With r²SCAN+rVV10, we obtain for orthorhombic Ba3PuSe7 (Imm2) a conduction-band effective mass along a of 7.2 m0, an electron effective mass m_e* along the b direction of 23 m0 and an electron effective mass along the c axis of 35 m0.
Calculations on monoclinic Cs2Cd3Cl8 (C2/m) with r²SCAN+rVV10 yield an electron effective mass m_e* along the b direction of 0.42 m0, an electron effective mass in a direction tilted 6 degrees from the c axis of 0.49 m0 and an electron effective mass at 6° from the normal to the bc plane of 0.54 m0.
Calculations on AcH(CN2) (Cmcm) with r2SCAN meta-GGA yield an electron effective mass along the c axis of 0.73 m0, an electron effective mass m_e* along the b direction of 0.94 m0 and a conduction-band effective mass along a of 1.0 m0.
With r²SCAN+rVV10, we obtain for CsLiHfSe3 (P21/m) an electron effective mass m_e* along the b direction of 0.28 m0 and a conduction-band effective mass along a of 2.6 m0.
With r²SCAN+rVV10, we obtain for monoclinic NaLi2ScBr6 (C2) an electron mass 7° off the a-axis of 3.9 m0, an electron effective mass m_e* along the b direction of 5.7 m0 and a m_e* at 7° from the ab-plane normal of 7.0 m0.
Calculations on orthorhombic Rb2AgH3 (Fmmm) with r²SCAN+rVV10 yield a conduction-band effective mass along a of 0.25 m0, an electron effective mass m_e* along the b direction of 0.68 m0 and an electron effective mass along the c axis of 0.73 m0.
With r²SCAN+U, we obtain for rhombohedral Zn2Fe3RhO8 (R-3m) an in-plane (ab) electron effective mass of 2.0 m0.
Calculations on monoclinic Ho(NO3)3 (P2_1/c) with r²SCAN+rVV10 yield an electron effective mass m_e* along the b direction of 2.5 m0, an electron effective mass in a direction tilted 2 degrees from the c axis of 3.3 m0 and an electron effective mass at 2° from the normal to the bc plane of 18 m0.
With r²SCAN+rVV10, we obtain for monoclinic C7H5BrO2 (P2_1/c) a conduction-band effective mass along a of 5.8 m0 and an electron effective mass m_e* along the b direction of 6.4 m0.
Calculations on monoclinic C2H3N3S (P2_1/c) with r²SCAN+rVV10 yield an electron effective mass in a direction tilted 4 degrees from the c axis of 3.8 m0, an electron effective mass at 4° from the normal to the bc plane of 5.2 m0 and an electron effective mass m_e* along the b direction of 6.5 m0.
With r2SCAN meta-GGA, we obtain for monoclinic GdAgSeS (P2_1) an electron mass 19° off the a-axis of 0.38 m0 and a m_e* perpendicular to that axis of 0.49 m0.
Calculations on monoclinic Cs2BaSrF6 (P2_1/c) with r2SCAN meta-GGA yield an electron mass 6° off the a-axis of 0.50 m0 and a m_e* perpendicular to that axis of 0.48 m0.
With r2SCAN meta-GGA, we obtain for triclinic KSnF3 (potassium trifluorostannate(II)) (P-1) an electron mass 11° off the a-axis of 1.7 m0, a m_e* at 12° from b of 2.9 m0 and a m_e* at 11° from the ab-plane normal of 21 m0.
With r2SCAN meta-GGA, we obtain for monoclinic KCuPO4 (potassium copper phosphate) (P2_1) an electron effective mass m_e* along the b direction of 17 m0 and a conduction-band effective mass along a of 34 m0.
With r2SCAN meta-GGA, we obtain for rhombohedral In2O3 (diindium trioxide) (R-3) an in-plane (ab) electron effective mass of 0.21 m0 and an electron effective mass along the c axis of 0.24 m0. When In2O3 (Ia-3) is measured, the electron mass is 0.3 m_e (crystalline) and the electron mass is 0.3 m_e (density-of-states).
Calculations on orthorhombic SrAu2SiS4 (I222) with r²SCAN+rVV10 yield a conduction-band effective mass along a of 0.27 m0, an electron effective mass m_e* along the b direction of 0.30 m0 and an electron effective mass along the c axis of 0.41 m0.
With r²SCAN+U+rVV10, we obtain for KIn2TiBr6 (P-1) a m_e* at 5° from b of 2.0 m0, an electron effective mass in a direction tilted 25 degrees from the c axis of 4.8 m0 and an electron effective mass at 15° from the normal to the bc plane of 8.5 m0.
With r²SCAN+rVV10, we obtain for Ba2Sr2Sb2S (I4/mmm) an in-plane (ab) electron effective mass of 0.23 m0 and an electron effective mass along the c axis of 1.1 m0.
Calculations on K2PdBrCl3 (Amm2) with r²SCAN+rVV10 yield an electron effective mass along the c axis of 0.61 m0, an electron effective mass m_e* along the b direction of 0.73 m0 and a conduction-band effective mass along a of 7.3 m0.
Calculations on rhombohedral GdAlH6 (R-3m) with r2SCAN meta-GGA yield an in-plane (ab) electron effective mass of 0.31 m0 and an electron effective mass along the c axis of 1.5 m0.
Calculations on CsYW2O8 (P-3m1) with r2SCAN meta-GGA yield an in-plane (ab) electron effective mass of 1.1 m0 and an electron effective mass along the c axis of 5.0 m0.
With r2SCAN meta-GGA, we obtain for orthorhombic MnScInS3 (Cmcm) a conduction-band effective mass along a of 0.94 m0, an electron effective mass along the c axis of 1.4 m0 and an electron effective mass m_e* along the b direction of 2.0 m0.
With r2SCAN meta-GGA, we obtain for Ca2ScTaO6 (P21/c) a m_e* at 5° from the ab-plane normal of 0.91 m0, an electron effective mass m_e* along the b direction of 0.99 m0 and an electron mass 5° off the a-axis of 1.2 m0.
Calculations on tetragonal Ba2YO3Br (P4/nmm) with r2SCAN meta-GGA yield an in-plane (ab) electron effective mass of 0.54 m0 and an electron effective mass along the c axis of 5.1 m0.